Computed values

r2SCAN run on an extra Na atom in hydrogenated amorphous silicon nitride (SiN:H) with 20% H, charge +1, mean over cells (remark: the glass is a bond-switching model) finished: strain energy of the glass (at the transition state of migration) = 0.64 eV